## Ru [P6$_{3}$/mmc, No. 194], adsorbed O* on the (0001) facet, (01$\bar{1}$9) vicinal, no reconstruction, terraces averaging 10.5 Å in width separated by alternating A- and B-type steps, coverage of one O per 8.1 Å of step, O adsorbed at the close-packed A-step with a square microfacet, binding to 1 Ru in the edge row
DFT-PBEsol results
remark: not checked against measurements; on a coarse k-mesh; may be a saddle
energy above the most favorable binding site at the step: 0.81 eV

## Cu [Fm$\bar{3}$m, No. 225], adsorbed O* on the (111) facet, unreconstructed vicinal (557), A-type steps, 12.4 Å terraces, one O per 7.6 Å of step, O in an fcc site at the step, bound to 1 edge and 2 terrace Cu atoms
DFT-PBEsol results
remark: not checked against measurements; on a coarse k-mesh; may be a saddle
energy above the most favorable binding site at the step: 0.17 eV

## Ni [Fm$\bar{3}$m, No. 225], adsorbed S* on the (111) facet, S in an hcp hollow at the {100}-microfaceted (A) step of unreconstructed (557), coordinated to 2 step-edge Ni and 1 terrace Ni, terrace width 12.0 Å, S spacing 7.3 Å along the step
DFT-PBEsol results
remark: not checked against measurements; on a coarse k-mesh; may be a saddle
energy above the most favorable binding site at the step: 0.47 eV